Calculated properties

SiH$_3$I adsorbate on CoSi$_2$(111), Si-terminated was studied in rev-vdW-DF2 (remark: this method missed its lab check on binding energies), where its harmonic Gibbs free energy of adsorption at 10 Pa and 200 °C equals 0.76 eV, its harmonic Gibbs free energy of adsorption at 10 Pa and 300 °C equals 0.98 eV and its harmonic Gibbs free energy of adsorption at 10 Pa and 400 °C equals 1.21 eV.

The etch step *Al + *OH + HBr(g) → *Al-Br + H2O(g) (HBr turning OH into H2O) on AlN(0001) face with θ_OH = 3/4 and θ_H$_2$O = 1/4 on the topmost Al sites (1.00 nm² cell) was studied in transition-state theory on rev-vdW-DF2//r2SCAN+rVV10 (remark: not checked against measurements; a higher saddle may lie on the way; other bonds change too; the polar slab has an unscreened field; the products lie above the transition state; the saddle covers only a later part of the step; the saddle may be that of another motion; the surface is metastable, as it has a lower form), where its log₁₀[r(1 Torr, 250 °C)/s⁻¹] for reaction from the gas phase (r per free site) equals 4.4, its log₁₀[r(1 Torr, 600 °C)/s⁻¹] for reaction from the gas phase (r per free site) equals 3.1, its log10(k/s⁻¹) for barrier crossing from the start of the reaction path at 25 °C equals 6.2, its log10(k/s⁻¹) for barrier crossing from the start of the reaction path at 250 °C equals 8.8 and its log10(k/s⁻¹) for barrier crossing from the start of the reaction path at 600 °C equals 10.1.

A Ga atom (bonded to 4 O at 1.82 to 1.87 Å) in a-InGaZnO (In:Ga:Zn = 2:1:2) (defect-free, quenched sample 2) was studied in r2SCAN with semicore states (remark: such values missed their lab check; a learned potential made the glass), where its nuclear quadrupole coupling constant C_Q of ⁷¹Ga equals 11.0 MHz.

Within a collision-limit estimate on ωB97M-V//PBE0-D3(BJ), the gas-phase reaction SCl2 → SCl + Cl (remark: not checked against measurements) is found to have a log10 of the upper limit to the high-pressure-limit rate constant (s⁻¹) at 200 °C of -12.2, a log10 of the upper limit to the high-pressure-limit rate constant (s⁻¹) at 300 °C of -7.3 and a log10 of the upper limit to the high-pressure-limit rate constant (s⁻¹) at 400 °C of -3.8.

An O atom (bonded to 1 In, 1 Ga and 1 Zn at 1.89 to 2.07 Å) in amorphous InGaZnO$_4$ (a-InGaZnO$_4$) (defect-free, quenched sample 6) was studied in LAK on r2SCAN geometries (remark: such values missed their lab check; a learned potential made the glass), where its ¹⁷O quadrupolar coupling constant C_Q equals 4.61 MHz.

Within transition-state theory on r2SCAN+rVV10, an isolated Cu atom adsorbed on Ir(111) covered by two pseudomorphic Pt overlayers (remark: not checked against measurements; the added element's arrangement is assumed) is found to have a hop frequency per pathway in the easiest direction at 25 °C of 4e+09 s⁻¹, a hop frequency per pathway in the easiest direction at 100 °C of 1.5e+10 s⁻¹ and a hop frequency per pathway in the easiest direction at 250 °C of 6.3e+10 s⁻¹.

ZnO (P63mc) with Nb on 2.08% of the Zn sites (8.8×10²⁰ cm⁻³) (periodic array of neutral dopants, at the undoped r2SCAN lattice, site symmetry m, no spin-orbit coupling) was studied in LAK on r2SCAN geometries (remark: not checked against measurements; another form is close in energy, and other methods may prefer it), where its doped-to-undoped band velocity ratio at the Fermi surface, corrected for supercell band folding equals 0.98, its retained spectral weight (unfolded band, Fermi surface) equals 96 %, its Nb band character at E$_F$ equals 1.0 % and its pre-doping band weight on the replaced atom at E$_F$ equals 0.9 %.

the gas-phase reaction In(hfac) + H2O → In(OH) + Hhfac (hfac: hexafluoroacetylacetonato) was studied in CCSD(T)//PBE0-D3(BJ) (remark: not checked against measurements), where its reaction enthalpy at 298 K equals 97.3 kJ/mol.